Calculations on iron indium germanide (Fe3InGe2) (No. 191) with r²SCAN + spin-orbit coupling yield an orbital magnetic moment of iron with spins along c of 0.064 μ_B, an orbital magnetic moment of indium with spins along c of -0.002 μ_B, a m_orb(Fe) for M ∥ a of 0.057 μ_B and a m_orb(In) for M ∥ a of -0.007 μ_B.
With r²SCAN + spin-orbit coupling, we obtain for manganese ruthenium selenide (Mn2RuSe4) (No. 12) an orbital moment μL of Mn for b-axis magnetisation of 0.023 μ_B, an orbital moment μL of Ru for b-axis magnetisation of 0.035 μ_B, an orbital moment of Mn with magnetisation in the [1 0 −0.29] direction of 0.017 μ_B and an orbital moment of Ru with magnetisation in the [1 0 −0.29] direction of 0.023 μ_B.
Calculations on RhPt3Cu intermetallic (No. 11) with r²SCAN + spin-orbit coupling yield an orbital moment μL of Rh for b-axis magnetisation of 0.034 μ_B, an orbital moment μL of Cu for b-axis magnetisation of -0.002 μ_B, an orbital moment of Rh with magnetisation in the [0.02 0 1] direction of 0.033 μ_B and an orbital moment of Cu with magnetisation in the [0.02 0 1] direction of 0.001 μ_B.
Calculations on NbFeRuPt intermetallic (No. 47) with r²SCAN + spin-orbit coupling yield a m_orb(Fe) for M ∥ a of 0.055 μ_B, a m_orb(Ru) for M ∥ a of 0.022 μ_B, an orbital moment μL of Nb for b-axis magnetisation of -0.017 μ_B and an orbital moment μL of Fe for b-axis magnetisation of 0.052 μ_B.
With r²SCAN + spin-orbit coupling, we obtain for manganese nickel silicide (Mn6Ni16Si7) (No. 225) an orbital magnetic moment of manganese with spins along c of 0.014 μ_B and a m_orb(Mn) for M ∥ a of 0.014 μ_B.
With r²SCAN + spin-orbit coupling, we obtain for cobalt ruthenium indium nitride (Co2RuInN) (No. 123) an orbital magnetic moment of cobalt with spins along c of 0.018 μ_B and an orbital magnetic moment of ruthenium with spins along c of 0.006 μ_B.
Calculations on iron cobalt boride (FeCoB2) (No. 26) with r²SCAN + spin-orbit coupling yield a m_orb(Fe) for M ∥ a of 0.020 μ_B, a m_orb(Co) for M ∥ a of 0.011 μ_B, an orbital moment of Fe with magnetisation in the [0 1 −0.06] direction of 0.029 μ_B and an orbital moment of Co with magnetisation in the [0 1 −0.06] direction of 0.016 μ_B.
Calculations on NbCr2B4 (Immm) with r²SCAN + spin-orbit coupling yield an orbital moment of Cr with magnetisation in the [1 −0.52 0] direction of -0.007 μ_B and an orbital magnetic moment of chromium with spins along c of -0.005 μ_B.
Calculations on copper manganese indium telluride (CuMnInTe3) (No. 8) with r²SCAN + spin-orbit coupling yield an orbital moment of Mn with magnetisation in the [0.75 −0.02 1] direction of 0.030 μ_B and an orbital moment of Mn with magnetisation in the [−0.08 0.11 1] direction of 0.025 μ_B.
Calculations on hafnium manganese aluminum silicide (Hf3MnAl3Si2) (No. 189) with r²SCAN + spin-orbit coupling yield a m_orb(Hf) for M ∥ [210] of 0.005 μ_B, a m_orb(Mn) for M ∥ [210] of 0.019 μ_B, an orbital magnetic moment of hafnium with spins along c of -0.019 μ_B and an orbital magnetic moment of manganese with spins along c of 0.023 μ_B.
Calculations on titanium iron antimonide (Ti6FeSb2) (No. 189) with r²SCAN + spin-orbit coupling yield an orbital magnetic moment of iron with spins along c of 0.032 μ_B and a m_orb(Fe) for M ∥ a of 0.029 μ_B.
With r²SCAN + spin-orbit coupling, we obtain for lithium manganese iridium hydride (LiMnIrH6) (No. 216) an orbital magnetic moment of manganese with spins along c of 0.023 μ_B and a m_orb(Mn) for M ∥ a of 0.021 μ_B.
Calculations on VMoMnFeAl (R3m) with r²SCAN + spin-orbit coupling yield an orbital magnetic moment of molybdenum with spins along c of -0.002 μ_B, an orbital magnetic moment of manganese with spins along c of 0.012 μ_B, an orbital magnetic moment of iron with spins along c of 0.062 μ_B and a m_orb(Mo) for M ∥ a of 0.006 μ_B.
With r²SCAN + spin-orbit coupling, we obtain for cesium thallium iron oxide (Cs2TlFeO4) (No. 82) an orbital magnetic moment of iron with spins along c of 0.010 μ_B and a m_orb(Fe) for M ∥ a of 0.013 μ_B.
Calculations on Ti2FeRh9 intermetallic (No. 123) with r²SCAN + spin-orbit coupling yield an orbital magnetic moment of iron with spins along c of 0.054 μ_B and a m_orb(Fe) for M ∥ a of 0.054 μ_B.
Calculations on manganese gallium niobium oxide (MnGaNbO6) (No. 102) with r²SCAN + spin-orbit coupling yield an orbital magnetic moment of manganese with spins along c of -0.015 μ_B and a m_orb(Mn) for M ∥ a of -0.016 μ_B.